Formula & Space group & Method & Formation energy [eV/atom] \\
\hline
Zn3Pt2Sr & P6/mmm, hexagonal & r²SCAN+D3(BJ) & -0.65 \\